Task: estimate the DFT (PBEsol) result for Sb₃AsS₃ (P2₁/m).
Answer: bulk elastic modulus 29 GPa

Task: estimate the SevenNet-0 (machine-learned potential) result for TlScF6 (R-3) (remark: doubtful: it relaxed to a cell whose proportions differ from the given one's by over 8%).
Answer: bulk elastic modulus 29 GPa

Task: estimate the EAM (force field) result for Ta₃Mo₅ (R32).
Answer: bulk elastic modulus 211 GPa

Task: estimate the HSE06 hybrid DFT result for AlCu₅ (P2/m).
Answer: bulk elastic modulus 125 GPa

Q: What does rVV10 give for Lu2CCl2 (P-3m1) (on the lattice of Sc2CCl2)?
A: The bulk elastic modulus is 91 GPa.

Q: What does PET-OMAD-S (machine-learned potential) give for ordered Ga₁.₅Al₁.₅P₂N (P3m1)?
A: The bulk elastic modulus is 101 GPa.

Q: What does DFT (PBEsol) give for Ti₃Ge (Pm-3n)?
A: The bulk elastic modulus is 135 GPa.

Task: estimate the r2SCAN meta-GGA result for Ti₂Cu₂Co₂ZnAl (P-4m2) (in the unit cell of Ti₂Ir₂Co₂ZnAl).
Answer: bulk elastic modulus 132 GPa

Task: estimate the DFT (PBEsol) result for V2ZrCo3 (P4/mmm).
Answer: bulk elastic modulus 198 GPa

Q: What does PET-OMAD-S (machine-learned potential) give for Ge₆SSe₄Te (Cm)?
A: The bulk elastic modulus is 43 GPa.

Q: What does CHGNet 0.3.0 (machine-learned potential) give for Ca2OS (Pmmn)?
A: The bulk elastic modulus is 66 GPa.

Task: estimate the DFT (PBEsol) result for SrCa3Rh2Ag2N2 (Fmmm).
Answer: bulk elastic modulus 79 GPa